rhombohedral MgZn3Se4 [R3m, no. 160]; DFT (r2SCAN); formation energy -1.0 eV per atom
PdNi2Sn [P4/mmm]; SCAN+rVV10 (remark: doubtful: the average over energy may be far from the value at the Fermi level itself, and can even change the other way); density of states within about 0.2 eV of the Fermi level 0.563 states/eV per atom
TiCuIn [P63/mmc]; DFT (r2SCAN); resistivity times mean free path, ρλ (in the basal plane) 21.52 10⁻¹⁶ Ω m²; resistivity times mean free path, ρλ (along c) 4.872 10⁻¹⁶ Ω m²; Poisson's ratio (Hill average) 0.293; longitudinal speed of sound in a polycrystal 5.052 km/s; transverse speed of sound in a polycrystal 2.732 km/s; elastic Debye temperature 356.4 K
cubic KNaLiAlH6 [F-43m, no. 216]; r2SCAN+D3(BJ)-ATM; mean electronic relative permittivity 3.324; long-wavelength refractive index (mean over directions) 1.823; birefringence (extraordinary less ordinary index) 0.000
cubic RbCs2As [Fm-3m, no. 225]; DFT-PBEsol; lowest optical phonon at the zone centre (negative if imaginary) 45.43 cm⁻¹; birefringence (extraordinary less ordinary index) 0.000
Zn2Mg2SeTe3 [R3m], +2% uniaxial strain along [11-20]; hybrid DFT (HSE06); computed band gap 2.3 eV
tetragonal NiPtAl2 [P4/mmm, no. 123]; hybrid DFT (HSE06); lowest optical phonon at the zone centre (negative if imaginary) 94.72 cm⁻¹
monoclinic Cd4S3Se [Cm, no. 8]; DFT (r2SCAN) (remark: without LO-TO splitting); highest zone-center phonon 287 cm⁻¹